DFT results

Q: What does hybrid DFT (HSE06) give for a trigonal ordered Cs0.5Na2.5Bi(11-20) slab (space group No. 156) (10.9 Å thin film)?
A: The electron affinity is 2.76 eV.

Task: estimate the vdW-DF2 result for a hexagonal Cu1 Mg1 P1(11-20) slab (space group No. 186) (3.9 Å thin film).
Answer: electron affinity 4.32 eV

Task: estimate the TM result for the (110) surface of Pb2CdSeTe2 (space group C2/m) (8.3 Å film).
Answer: electron affinity 3.44 eV

Task: estimate the r2SCAN+D3(BJ) result for a 2D sheet of monoclinic Bi5 Sb1 Se3 Te6 (space group No. 8) (thickness 1 layer) (remark: doubtful).
Answer: electron affinity 4.61 eV

Q: What does hybrid DFT (HSE06) give for a trigonal As2 K2 Pb1 Sn1(11-20) slab (space group No. 156) (8.4 Å thin film)?
A: The electron affinity is 2.50 eV.

Task: estimate the hybrid DFT (HSE06) result for a rhombohedral Ag1 Cl5 Na4(11-20) slab (space group No. 166) (4.0 Å thin film).
Answer: electron affinity 2.12 eV

Task: estimate the HISS result for an orthorhombic ordered Hg0.5Zn0.5S0.5Se0.5(110) slab (space group No. 17) (8.1 Å thin film).
Answer: electron affinity 3.98 eV

Task: estimate the hybrid DFT (HSE06) result for a tetragonal Cs1 K2 O4 Os1(100) slab (space group No. 119) (9.6 Å thin film).
Answer: electron affinity 3.37 eV

Q: What does r2SCAN+D3(BJ) give for a 2D sheet of monoclinic Pt3 S5 Te1 (space group No. 8) (thickness 1 layer) (remark: doubtful)?
A: The electron affinity is 4.22 eV.

Task: estimate the DFT (r2SCAN) result for a (11-20) surface slab of Mg1 P2 Zn2 (thickness t ≈ 8 Å (ordered-cell indices), Be substitution at the outermost Zn sites).
Answer: electron affinity 3.45 eV

Q: What does DFT (r2SCAN) give for a rhombohedral Bi2 Cs2 Hg1 Rb2(11-20) slab (space group No. 166) (12.7 Å thin film)?
A: The electron affinity is 2.00 eV.

Task: estimate the optB88-vdW result for a trigonal Pb3 Se2 Te1(11-20) slab (space group No. 164) (8.8 Å thin film).
Answer: electron affinity 3.79 eV

Q: What does DFT-PBEsol give for the (10-11) surface of RaAs2O6 (space group P-31m) (7.0 Å film)?
A: The electron affinity is 2.84 eV.

Q: What does WC give for the (11-20) surface of AlSiCN (space group P3m1) (6.2 Å film)?
A: The electron affinity is 3.10 eV.

Task: estimate the HSEsol result for the (010) surface of Pb3SnS4 (space group P21/m) (8.3 Å film).
Answer: electron affinity 3.17 eV

Task: estimate the r2SCAN+SOC result for the (110) surface of SnGe3 (space group Pmm2) (10.6 Å film, hydrogen-capped).
Answer: electron affinity 3.58 eV

Task: estimate the hybrid DFT (HSE06) result for an orthorhombic S3 Sn1 Zr1(010) slab (space group No. 62) (7.4 Å thin film).
Answer: electron affinity 4.17 eV

Q: What does r2SCAN+D3(BJ)-ATM give for a monoclinic Be1 Li1 N1(001) slab (space group No. 14) (11.8 Å thin film)?
A: The electron affinity is 3.11 eV.

Q: What does hybrid DFT (HSE06) give for an orthorhombic Ag2 Ge1 Te3(010) slab (space group No. 36) (7.6 Å thin film)?
A: The electron affinity is 4.16 eV.

Q: What does HISS give for a tetragonal ordered Cd0.5Hg0.5Te(110) slab (space group No. 122) (6.9 Å thin film)?
A: The electron affinity is 3.69 eV.

Task: estimate the HLE16 result for the (001) surface of Tl2ReCl2Br4 (space group C2/m) (5.9 Å film) (remark: not the ground state).
Answer: electron affinity 5.85 eV

Task: estimate the SG4 result for a monoclinic Be1 Cs2 O2(010) slab (space group No. 12) (8.8 Å thin film).
Answer: electron affinity 1.00 eV

Q: What does DFT-PBEsol give for a (001) surface slab of platinum pernitride (thickness ~12 Å, As replacing the outermost N atoms)?
A: The electron affinity is 4.43 eV.

In the lab, SnO2 (P42/mnm) shows an electron affinity of 4.8 eV.
Task: estimate the HSE06@PBE result for a cubic tin dioxide(001) slab (space group No. 227) (6.7 Å thin film).
Answer: electron affinity 4.84 eV